Computed values

At the DFT-PBEsol level, Mg4MnCd3S4Te4 in Cm (+1.5% uniaxial strain along [010]) shows a volume of 28 Å³ per atom.

According to DFT-PBEsol, Li4Ba2SrCaP4 in C2/m has a hole mass (harmonic mean over directions) of 0.222 m_e.

At the rVV10 level, C2N2O6S2 in C2/c (at 1.5 GPa) shows a volume of 12 Å³ per atom.

At the PBEsol+U+SOC level, cubic SrCaFeSnO₆ in #216 shows a magnetic moment of 0.4 μB per atom.

At the DFT-PBEsol level, tetragonal CoNi₅Cu₄ in #123 (-2.4% axial strain in the [100] direction) (remark: doubtful) shows a spin polarisation near the Fermi level of -32.72 %.

At the CHGNet 0.3.0 (machine-learned potential) level, tetragonal CoPtNi₃Al₅ in #107 (-3% (001) biaxial strain) shows a volume of 12 Å³ per atom.

At the PBEsol+DMFT level, monoclinic Co₃Ag₃Cu in #8 shows a largest lasting moment of a d shell in the paramagnet of 1.450 μB, a largest instantaneous moment of a d shell of 1.794 μB and a mass enhancement of the quasiparticles of 4.470.

At the DFT-r2SCAN level, Mn7Os in I4/mmm shows a density of states within about 0.2 eV of the Fermi level of 0.914 states/eV per atom, a spin polarisation near the Fermi level of -12.62 % and a largest spin moment on one atom of 2.978 μB.